- Pd/Ir(111) with an interlayer of Rh and −2% strain on the slab: RPBE d-band centre -2.21 eV, lowest exchange energy with the second layer 0.64 eV, height of OH above the scaling line 0.15 eV
- cesium zinc sulfide (Cs$_{2}$Zn$_{3}$S$_{4}$) (Ibam): r2SCAN meta-GGA net moment 0.00 μB/atom